With r2SCAN+D3(BJ)-ATM, we obtain for a CuBO2(110) slab (I-42d) (6.1 Å film) an EA of 3.30 eV.
With r²SCAN, we obtain for a neutral In vacancy (site 3 of 3) in In6AlSb7 (I-4m2) (28-atom cell) an avg. 1NN radial relaxation around the defect (+ outward, − inward) of -0.272 Å and a maximum host-atom displacement of 0.384 Å.
Calculations on a freestanding sheet of WMoS3Se (Cm) (1 layer) with r2SCAN+D3(BJ) (remark: doubtful) yield an E_vac − E_VBM of 6.08 eV.
With optB88-vdW, we obtain for the (11-20) surface of Ta2Nb2CN3 (P-3m1) (7.7 Å film) an average DOS within approximately ±0.2 eV of the Fermi level of 0.494 states/eV per atom.
Calculations on La4PSe2S (I4/mmm) with r²SCAN yield an elastic stiffness constant C33 of 179.0 GPa, an elastic stiffness constant C44 of 26.10 GPa, an alloy formation enthalpy from the I4/mmm parent compounds La4PSe3 and La4PS3 of 12.39 meV per atom, a ν (Hill average) of 0.268, an isotropic aggregate V_P of 4.760 km/s and a transverse elastic wave velocity in the polycrystal of 2.681 km/s.
Calculations on CuHg2GaTe3S (Cm) with r2SCANh (remark: doubtful: it includes the strain energy of another functional's geometry) yield an alloy formation enthalpy from the I-42m parent compounds CuHg2GaS4 and CuHg2GaTe4 of 20.86 meV per atom.
Calculations on a Sc3GeS2(001) slab (Immm) (16.7 Å film) with r²SCAN yield an average DOS within approximately ±0.2 eV of the Fermi level of 0.352 states/eV per atom.
With r2SCAN+D3(BJ), we obtain for Sn2PtSe2S4 (Cm) a formation energy of -0.52 eV atom⁻¹.
With HSE06, we obtain for Sr5PtAg2 (P-1) an average DOS within approximately ±0.4 eV of the Fermi level of 0.502 states/eV per atom.
With HSE06, we obtain for YMn2Ge2 (I4/mmm) (remark: doubtful: it includes the strain energy of another functional's geometry) a formation energy of -0.34 eV atom⁻¹.
Calculations on a freestanding sheet of TlAsS2 (P-1) (1 layer) with r2SCAN+rVV10 yield a mean NN distance of 2.416 Å, a thickness between the outermost atoms of 3.609 Å, a cell length a of 5.851 Å and a lattice constant b of 6.206 Å.
With PBEsol+D3(BJ), we obtain for a BeCdSSe(11-20) slab (P3m1) (13.3 Å film) a calculated lowest direct bandgap of 1.471 eV.